Simulation summary

## MgCdSTe (P3m1), +0.5% strain applied along the [0001] axis
optPBE-vdW results
V/N: 30.1 Å³ per atom